Relaxed structures from a DFT study of randomly placed I atoms on Ru sites in Ru (P63/mmc); 3.1 per 100 lattice sites

They can include metastable forms, forms that only their symmetry keeps from distorting, and reference structures, such as a clean host or a free molecule. Many lattices were held, and may come from another functional. Learned potentials proposed many of the starting structures, and made any amorphous part.

A periodic cell (6 I and 186 Ru atoms), relaxed in PBEsol with the lattice free:
192
Lattice="5.3977 -9.3549 -8.5434 10.7935 0.0032 8.5389 -5.3998 -9.3523 8.5392" pbc="T T T"
Ru 5.342 -10.928 -5.414
Ru 4.044 -8.572 -5.362
Ru 6.754 -8.521 -5.413
I 6.727 -10.289 -3.316
Ru 5.347 -7.725 -3.283
Ru 8.155 -7.707 -3.253
Ru 4.055 -5.462 -3.255
Ru 5.351 -12.564 -3.193
Ru 2.693 -12.472 -3.208
Ru 3.965 -10.126 -3.206
Ru 2.705 -7.789 -3.242
Ru 9.481 -10.079 -3.147
Ru 2.692 -15.582 -1.082
Ru 1.344 -13.258 -1.074
Ru 2.69 -10.931 -1.068
Ru 1.398 -8.597 -1.137
Ru 3.976 -8.582 -1.087
Ru 2.74 -6.302 -1.081
Ru 5.367 -6.16 -1.084
Ru 8.142 -6.134 -1.067
I 1.347 -3.891 -1.081
Ru 4.123 -3.909 -1.109
Ru 4.047 -13.255 -1.038
Ru 6.739 -13.241 -1.043
Ru 5.33 -10.992 -1.006
Ru 8.157 -10.995 -0.983
Ru 10.796 -10.91 -1.05
Ru 9.527 -8.575 -1.048
Ru 12.134 -8.542 -1.041
I 6.769 -8.422 -0.904
Ru -0.01 -17.134 1.046
Ru 2.704 -17.128 1.032
Ru 5.405 -3.144 1.006
Ru 1.35 -14.804 1.059
Ru 4.046 -14.812 1.059
Ru 6.745 -14.812 1.074
Ru 0.004 -12.476 1.051
Ru 2.69 -12.465 1.07
Ru 5.392 -12.493 1.105
Ru 8.098 -12.497 1.113
Ru 10.777 -12.468 1.1
Ru 1.373 -10.207 1.07
Ru 6.744 -10.192 1.137
Ru 4.043 -10.138 1.086
Ru 9.452 -10.132 1.096
Ru 12.133 -10.128 1.085
Ru 14.829 -10.108 1.065
I -0.004 -7.81 1.094
Ru 2.761 -7.802 1.094
Ru 10.804 -7.798 1.083
Ru 13.5 -7.781 1.057
Ru 4.042 -5.459 1.069
Ru 6.759 -5.467 1.051
Ru 9.46 -5.452 1.051
Ru 1.403 -5.444 1.12
Ru -0.045 -3.118 1.115
Ru 2.737 -3.111 1.093
Ru 1.343 -0.765 1.062
Ru 5.328 -7.776 1.157
Ru 8.166 -7.761 1.153
Ru 6.767 -3.996 3.143
Ru 9.49 -3.919 3.108
Ru 2.685 -1.584 3.143
Ru 4.02 -17.844 3.18
Ru -0.006 -15.565 3.153
Ru 2.703 -15.575 3.163
Ru 5.397 -15.572 3.198
Ru 8.089 -15.594 3.205
Ru 9.445 -13.258 3.22
Ru -1.341 -13.246 3.171
Ru 1.352 -13.246 3.188
Ru 4.044 -13.248 3.202
Ru 6.747 -13.25 3.204
Ru 12.133 -13.25 3.221
Ru -0.001 -10.911 3.203
Ru 2.7 -10.918 3.216
Ru 5.385 -10.92 3.222
Ru 8.106 -10.917 3.225
Ru 10.79 -10.913 3.208
Ru 13.48 -10.91 3.192
Ru 4.039 -8.598 3.239
Ru 6.747 -8.589 3.203
Ru 9.461 -8.591 3.222
Ru 12.148 -8.578 3.195
Ru 2.706 -6.241 3.23
Ru 5.396 -6.232 3.224
Ru 8.087 -6.219 3.219
Ru 10.795 -6.249 3.17
Ru 13.497 -6.232 3.17
Ru 4.014 -3.973 3.215
Ru -1.378 -3.908 3.223
Ru 1.344 -3.901 3.201
I 5.392 -1.549 3.171
Ru -1.391 -8.59 3.254
Ru 1.379 -8.6 3.273
Ru -0.011 -6.201 3.287
Ru 12.137 -5.491 5.241
Ru 5.415 -17.141 5.326
Ru 8.104 -17.127 5.345
Ru 1.349 -14.816 5.303
Ru 4.042 -14.792 5.311
Ru 6.752 -14.794 5.336
Ru 9.442 -14.797 5.335
Ru 12.14 -14.811 5.341
Ru 0.005 -12.458 5.303
Ru 2.707 -12.463 5.337
Ru 5.397 -12.469 5.335
Ru 8.095 -12.474 5.338
Ru 10.785 -12.47 5.34
Ru -2.669 -12.446 5.26
Ru 9.443 -10.153 5.331
Ru 12.149 -10.153 5.325
Ru -1.343 -10.138 5.323
Ru 1.347 -10.146 5.344
Ru 4.054 -10.138 5.336
Ru 6.739 -10.144 5.332
Ru -2.712 -7.775 5.339
Ru -0.006 -7.797 5.337
Ru 5.396 -7.791 5.346
Ru 8.086 -7.806 5.32
Ru 10.787 -7.791 5.335
Ru 9.473 -5.527 5.319
I 8.108 -3.113 5.313
Ru 10.842 -3.073 5.274
Ru 2.7 -7.804 5.361
Ru -1.373 -5.454 5.36
Ru 1.347 -5.464 5.374
Ru 4.045 -5.469 5.369
Ru 6.712 -5.535 5.353
Ru 2.739 -3.217 5.354
Ru 5.318 -3.149 5.423
Ru 6.723 -0.672 5.416
Ru 1.342 -13.24 7.438
Ru -2.683 -10.839 7.442
Ru -1.355 -8.567 7.448
Ru 9.407 -8.594 7.404
Ru 10.738 -6.265 7.441
Ru 9.452 -17.919 7.478
Ru 5.396 -15.58 7.46
Ru 8.101 -15.575 7.462
Ru 10.789 -15.573 7.458
Ru 4.056 -13.241 7.453
Ru 6.75 -13.248 7.466
Ru 9.442 -13.248 7.459
Ru -0.005 -10.907 7.462
Ru 2.716 -10.911 7.451
Ru 5.403 -10.909 7.468
Ru 8.09 -10.915 7.456
Ru 10.782 -10.916 7.461
Ru -4.055 -8.557 7.467
Ru 1.347 -8.556 7.456
Ru 4.047 -8.573 7.472
Ru 6.732 -8.582 7.455
Ru 5.384 -6.251 7.497
Ru -0.008 -6.243 7.481
Ru 2.696 -6.244 7.486
Ru 8.087 -6.243 7.476
Ru 4.026 -3.909 7.533
Ru 9.38 -3.928 7.505
Ru 8.101 -1.512 7.542
Ru 10.758 -1.476 7.466
Ru 6.713 -3.929 7.561
Ru -1.376 -10.097 9.528
Ru 1.384 -10.104 9.526
Ru 6.749 -14.804 9.584
Ru 9.433 -14.802 9.585
Ru 2.702 -12.466 9.596
Ru 5.408 -12.46 9.571
Ru 8.1 -12.456 9.589
Ru 9.417 -10.2 9.588
Ru 4.058 -10.121 9.568
Ru 6.752 -10.127 9.602
Ru 0.002 -7.785 9.583
Ru 2.703 -7.782 9.593
Ru 5.405 -7.799 9.61
Ru 8.006 -7.786 9.61
Ru 4.042 -5.465 9.631
Ru 6.733 -5.465 9.64
Ru 9.383 -5.406 9.624
Ru 8.088 -3.122 9.613
Ru 6.76 -13.244 11.714
Ru 2.787 -10.868 11.665
Ru 5.389 -10.891 11.711
Ru 8.093 -10.906 11.719
Ru 4.046 -8.556 11.72
Ru 6.743 -8.568 11.742
Ru 1.383 -8.493 11.728
Ru 5.395 -6.225 11.758
Ru 8.084 -6.237 11.753
Ru 4.09 -10.053 13.862
Ru 6.744 -10.12 13.861
Ru 5.384 -7.79 13.868

A periodic cell (6 I and 186 Ru atoms), relaxed in PBEsol with the lattice free:
192
Lattice="-8.1048 9.3519 -4.2722 -2.7032 4.6718 12.8106 10.8024 9.347 -0.0033" pbc="T T T"
Ru -6.755 8.563 -3.21
Ru -5.402 10.895 -3.202
Ru -2.701 10.897 -3.213
Ru -4.012 13.133 -3.194
Ru -1.363 13.25 -3.2
Ru -0.006 15.552 -3.214
Ru 2.696 15.592 -3.215
Ru 1.37 17.921 -3.225
Ru -1.368 5.448 -1.085
Ru 1.288 5.383 -1.107
Ru -4.048 5.467 -1.103
Ru -5.403 7.792 -1.075
Ru -2.708 7.801 -1.094
Ru -0.124 7.766 -1.069
I 2.495 7.89 -1.073
Ru -6.75 10.139 -1.09
Ru -4.061 10.134 -1.083
Ru -1.357 10.126 -1.074
Ru 6.758 10.124 -1.08
Ru 1.3 10.246 -1.081
Ru 4.062 10.209 -1.059
Ru -5.407 12.45 -1.052
Ru -2.692 12.452 -1.052
Ru -0.021 12.473 -1.073
Ru 2.683 12.471 -1.081
Ru 5.407 12.467 -1.059
Ru 8.116 12.457 -1.103
Ru -1.341 14.795 -1.054
Ru 1.356 14.804 -1.094
Ru 4.041 14.82 -1.109
Ru 0.036 17.121 -1.143
Ru 2.698 17.131 -1.105
Ru -6.806 8.587 0.991
Ru -4.033 8.592 1.002
Ru 5.401 10.872 1.015
Ru 8.116 10.909 1.048
Ru 4.008 13.272 0.984
Ru 6.796 13.267 0.979
Ru 5.402 15.535 0.992
Ru 2.69 15.59 1.039
Ru 1.403 17.936 1.043
Ru -0.008 1.552 1.054
Ru 1.316 3.79 1.076
Ru -1.338 3.894 1.055
Ru -2.695 6.236 1.052
Ru -0.079 6.243 1.067
Ru 5.493 6.229 1.056
Ru -1.365 8.579 1.069
Ru 4.103 8.618 1.077
Ru 6.773 8.574 1.085
Ru 1.258 8.662 1.123
Ru -8.103 10.911 1.062
Ru -5.402 10.901 1.07
Ru -2.71 10.909 1.057
Ru -0.011 10.921 1.082
Ru 2.693 10.902 1.07
Ru -6.754 13.224 1.095
Ru -4.053 13.23 1.099
Ru -1.358 13.246 1.074
Ru 1.33 13.264 1.055
Ru -2.719 15.52 1.096
Ru 0.023 15.515 1.056
I -1.371 17.915 1.102
I 2.716 6.024 1.273
Ru -0.009 3.099 3.214
Ru -3.98 5.468 3.201
Ru -1.348 5.454 3.22
I -5.393 7.801 3.187
Ru -2.621 7.774 3.215
Ru -0.019 7.787 3.221
Ru 2.694 7.842 3.248
Ru 5.369 7.77 3.162
Ru -1.368 10.126 3.198
Ru 4.003 10.083 3.221
Ru 6.818 10.111 3.154
Ru 9.456 10.122 3.189
Ru -6.781 10.201 3.207
Ru -4.027 10.2 3.201
Ru 1.334 10.151 3.22
Ru -8.099 12.454 3.22
Ru -5.411 12.461 3.206
Ru -2.703 12.451 3.208
Ru -0.002 12.48 3.208
Ru 2.616 12.464 3.193
I 5.42 12.491 3.172
Ru 8.187 12.464 3.191
Ru -4.057 14.799 3.22
Ru -1.365 14.801 3.209
Ru 1.344 14.797 3.203
Ru 3.975 14.824 3.19
Ru 2.627 17.128 3.202
Ru 1.354 19.477 3.206
Ru 1.283 5.407 3.306
Ru 4.122 5.395 3.294
Ru -2.741 17.109 3.27
Ru 0.04 17.138 3.26
Ru 2.692 6.229 5.349
Ru -1.345 8.568 5.349
Ru -5.405 10.906 5.342
Ru -2.707 10.911 5.345
Ru -0.016 10.9 5.331
Ru 2.69 10.888 5.317
Ru 8.16 10.97 5.342
Ru -6.752 13.245 5.339
Ru -4.066 13.24 5.334
Ru 1.335 13.243 5.348
Ru -9.448 13.251 5.349
Ru -1.361 13.252 5.319
Ru -5.406 15.565 5.333
Ru -0.027 15.586 5.327
Ru 2.711 15.602 5.32
Ru -1.357 17.918 5.332
Ru 0.017 20.262 5.349
Ru -1.349 3.888 5.37
Ru -2.7 6.244 5.361
Ru -0.021 6.237 5.373
Ru -4.019 8.592 5.398
Ru 1.346 8.562 5.353
Ru 3.97 8.563 5.359
Ru -8.109 10.916 5.352
Ru 5.353 10.92 5.382
Ru 4.036 13.269 5.379
Ru 6.803 13.258 5.414
Ru 5.401 15.547 5.393
Ru -2.711 15.57 5.356
Ru -4.064 17.92 5.353
Ru 1.347 17.937 5.351
Ru 4.02 17.946 5.388
Ru -1.367 10.119 7.446
Ru -0.055 12.437 7.413
Ru 2.76 12.405 7.395
Ru -2.724 12.458 7.442
Ru -1.358 14.807 7.445
Ru 1.349 14.888 7.383
Ru -1.351 5.459 7.489
Ru 1.342 5.451 7.484
Ru -5.402 7.795 7.464
Ru -2.703 7.781 7.489
Ru -0.005 7.783 7.483
Ru 2.689 7.776 7.483
Ru -6.751 10.15 7.478
Ru -4.058 10.138 7.477
Ru 1.35 10.126 7.461
Ru 4.053 10.111 7.481
Ru -8.104 12.471 7.481
Ru -5.419 12.465 7.465
Ru 5.415 12.468 7.46
Ru 8.122 12.467 7.505
Ru -6.755 14.791 7.467
Ru -4.061 14.797 7.463
Ru 4.047 14.819 7.475
Ru 6.767 14.809 7.502
Ru -5.414 17.128 7.46
Ru -2.704 17.134 7.465
Ru -0.011 17.15 7.451
Ru 2.701 17.157 7.475
Ru -1.343 19.483 7.47
Ru 1.347 19.482 7.465
Ru 0.012 21.813 7.467
Ru 6.755 10.173 7.552
I 1.528 13.323 9.413
Ru -1.478 13.275 9.538
Ru -2.693 6.224 9.612
Ru -0.003 6.219 9.616
Ru 1.345 8.539 9.588
Ru -4.054 8.569 9.601
Ru -1.353 8.562 9.582
Ru -0.02 10.815 9.558
Ru 2.733 10.814 9.605
Ru -8.103 10.914 9.601
Ru -5.413 10.912 9.59
Ru -2.7 10.906 9.586
Ru 5.395 10.909 9.623
Ru -6.762 13.238 9.6
Ru -4.065 13.242 9.575
Ru 6.765 13.234 9.62
Ru 4.162 13.25 9.608
Ru -2.721 15.589 9.587
Ru 5.412 15.584 9.605
Ru -0.062 15.65 9.593
Ru 2.76 15.669 9.59
Ru -1.343 17.914 9.581
Ru 1.338 17.918 9.6
Ru 4.053 17.93 9.592
Ru -1.354 5.445 11.743
Ru -2.699 7.777 11.722
Ru -0.002 7.788 11.736
Ru 1.412 10.055 11.691
Ru 4.071 10.109 11.744
Ru 5.406 12.459 11.749
Ru 6.756 14.796 11.747
Ru 2.795 12.433 11.78

A periodic cell (6 I and 186 Ru atoms), relaxed in PBEsol with the lattice free:
192
Lattice="1.3533 -2.3412 12.8081 -12.149 -7.0114 -0.001 6.7489 -11.685 -4.2636" pbc="T T T"
Ru 2.664 -12.438 -3.269
Ru -5.393 -17.126 -3.228
Ru -2.692 -17.127 -3.19
Ru -4.043 -14.788 -3.19
Ru -1.372 -14.791 -3.212
Ru 1.352 -14.809 -3.202
Ru -0.025 -12.455 -3.242
Ru 5.433 -12.452 -3.248
Ru 4.039 -10.115 -3.185
Ru -1.304 -8.592 -1.153
Ru -2.702 -6.164 -1.157
Ru -4.04 -17.913 -1.079
Ru -5.398 -15.574 -1.071
Ru -2.711 -15.563 -1.08
Ru -0.043 -15.62 -1.131
I 4.052 -13.251 -1.092
Ru -6.752 -13.234 -1.075
Ru -4.055 -13.238 -1.071
Ru -1.351 -13.236 -1.08
Ru 1.243 -13.209 -1.146
Ru -8.101 -10.913 -1.068
Ru -5.412 -10.914 -1.09
Ru -2.714 -10.897 -1.086
Ru -0.022 -10.901 -1.096
Ru 2.616 -10.84 -1.14
Ru 5.471 -10.829 -1.113
Ru -6.773 -8.575 -1.101
Ru -4.094 -8.597 -1.129
Ru 1.362 -8.567 -1.088
Ru 4.058 -8.516 -1.134
Ru 0.011 -6.228 -1.089
Ru 2.696 -6.216 -1.08
Ru 1.35 -3.89 -1.067
I -2.586 -7.704 0.919
Ru -4.09 -10.212 1.017
Ru -6.744 -10.12 1.049
Ru -8.099 -7.803 1.044
Ru -5.502 -7.779 1.004
Ru -6.763 -5.459 1.035
Ru -4.109 -5.404 1.029
Ru -1.275 -5.375 1.04
Ru -2.697 -3.161 0.984
Ru -5.325 -17.117 1.055
Ru -2.695 -17.132 1.057
Ru -4.033 -14.799 1.071
Ru -1.419 -14.791 1.065
I 1.336 -14.809 1.096
Ru -6.704 -14.742 1.07
Ru -8.099 -12.474 1.063
Ru -5.416 -12.464 1.057
Ru -2.708 -12.468 1.059
Ru 2.691 -12.467 1.131
Ru 5.476 -12.534 1.124
Ru -0.061 -12.396 1.072
Ru -1.317 -10.203 1.076
Ru -9.451 -10.124 1.061
Ru 1.272 -10.11 1.073
I 4.055 -10.116 1.094
Ru -10.786 -7.801 1.075
Ru 0.092 -7.769 1.062
Ru 2.663 -7.724 1.068
Ru 1.371 -5.458 1.068
Ru 0.006 -3.105 1.055
Ru -4.038 -17.877 3.157
Ru -1.351 -17.927 3.222
Ru -5.402 -15.575 3.202
Ru -2.699 -15.578 3.206
Ru 6.742 -13.27 3.191
Ru -6.75 -13.243 3.218
Ru -4.05 -13.244 3.213
Ru -1.359 -13.242 3.219
Ru 4.053 -13.248 3.208
Ru -5.459 -10.986 3.21
Ru -2.654 -10.967 3.212
Ru -8.101 -10.921 3.195
Ru -0.005 -10.909 3.237
Ru -9.456 -8.572 3.201
Ru -6.844 -8.589 3.202
Ru 1.359 -8.565 3.233
Ru -8.093 -6.246 3.192
Ru -5.429 -6.156 3.19
Ru -2.661 -6.16 3.242
Ru -0.008 -6.235 3.219
Ru 2.709 -6.235 3.218
Ru -4.071 -3.966 3.158
Ru -1.288 -3.965 3.21
Ru 1.364 -3.893 3.209
Ru 0.087 -1.566 3.193
Ru -0.042 -15.606 3.275
Ru 2.73 -15.607 3.279
Ru 1.338 -13.214 3.294
Ru 2.668 -10.924 3.292
Ru 5.444 -10.927 3.266
Ru -1.25 -8.593 3.268
Ru 4.059 -8.524 3.27
I -4.17 -8.663 3.359
I -4.025 -19.476 5.346
Ru -2.65 -17.075 5.35
Ru -4.053 -14.808 5.345
Ru 1.338 -14.806 5.337
Ru -8.098 -12.475 5.34
Ru -9.436 -10.149 5.325
Ru -6.752 -10.142 5.346
Ru 4.048 -10.123 5.341
Ru -8.093 -7.782 5.34
Ru 1.365 -5.461 5.343
Ru 0.011 -3.117 5.337
Ru -5.433 -17.072 5.361
Ru 0.003 -17.147 5.362
Ru -6.731 -14.811 5.355
Ru -1.364 -14.808 5.358
Ru 4.063 -14.799 5.357
Ru -5.406 -12.476 5.357
Ru -2.696 -12.472 5.356
Ru -0.015 -12.465 5.369
Ru 2.717 -12.474 5.366
Ru 5.317 -12.465 5.368
Ru -4.047 -10.213 5.426
Ru -1.357 -10.138 5.371
Ru 1.34 -10.123 5.369
Ru -10.788 -7.801 5.358
Ru -5.456 -7.77 5.417
Ru -2.648 -7.761 5.402
Ru 0.035 -7.796 5.371
Ru 2.704 -7.787 5.358
Ru -6.788 -5.524 5.35
Ru -4.018 -5.527 5.366
Ru -1.321 -5.462 5.37
Ru -2.583 -3.162 5.416
Ru -9.408 -8.609 7.413
Ru -4.047 -17.871 7.54
Ru -1.354 -17.921 7.487
Ru -5.402 -15.568 7.485
Ru -2.699 -15.571 7.492
Ru -0.008 -15.582 7.479
Ru 2.683 -15.585 7.458
Ru -6.75 -13.25 7.481
Ru -4.051 -13.251 7.474
Ru 6.719 -13.251 7.516
Ru -1.352 -13.248 7.474
Ru 1.341 -13.246 7.463
Ru 4.039 -13.234 7.466
Ru -8.09 -10.921 7.464
Ru -5.417 -10.924 7.493
Ru -2.687 -10.924 7.496
Ru -0.003 -10.906 7.485
Ru 2.702 -10.902 7.48
Ru 5.402 -10.909 7.484
Ru -6.752 -8.586 7.484
Ru -4.041 -8.576 7.478
Ru -1.333 -8.583 7.483
Ru 1.368 -8.574 7.478
Ru 4.055 -8.563 7.477
Ru -5.397 -6.226 7.498
Ru -2.694 -6.235 7.498
Ru 0.015 -6.239 7.465
Ru 2.707 -6.237 7.474
Ru -1.33 -3.917 7.512
Ru 1.368 -3.909 7.466
Ru -5.396 -17.126 9.608
Ru -6.751 -14.801 9.611
Ru -4.052 -14.805 9.601
Ru -1.359 -14.8 9.61
Ru -8.096 -12.463 9.609
Ru -5.4 -12.481 9.612
Ru -2.703 -12.481 9.597
Ru -0.01 -12.477 9.583
Ru 2.679 -12.452 9.577
Ru -9.413 -10.209 9.603
Ru -6.76 -10.132 9.599
Ru -4.056 -10.132 9.59
Ru -1.356 -10.13 9.604
Ru 1.366 -10.113 9.587
Ru 4.046 -10.118 9.58
Ru -8.026 -7.787 9.612
Ru -5.41 -7.798 9.606
Ru -2.71 -7.793 9.582
Ru 0.023 -7.788 9.583
Ru 2.703 -7.792 9.604
Ru -4.048 -5.472 9.626
Ru -1.339 -5.452 9.611
Ru 1.36 -5.459 9.604
Ru -0.018 -3.2 9.606
Ru -8.097 -10.918 11.742
Ru -6.747 -8.575 11.742
Ru -4.05 -8.571 11.714
Ru -5.4 -6.227 11.735
Ru -2.714 -6.24 11.713
Ru 0.027 -6.226 11.71
Ru 1.369 -3.898 11.732
Ru -9.402 -8.598 11.799
Ru -1.347 -3.902 11.756
